Computed values

Q: What does DD-PBE0 on HSE06 geometries give for the calcium–nitrogen complex (CaY–NO) in C-type Y2O3 (charge -1, spin 1/2, on the Y site with 6 O at a mean 2.28 Å, about C1 symmetry, nucleus: Y with 5 O at 2.25 to 2.37 Å and 1 N at 2.30 Å, 2.3 Å from the atom with the most spin) (remark: the isotropic part lacks core polarization)?
A: The ⁸⁹Y isotropic hyperfine coupling constant is 7.88 MHz and the Y-89 axial HFCC b (A∥ = a_iso + 2b) is -0.44 MHz.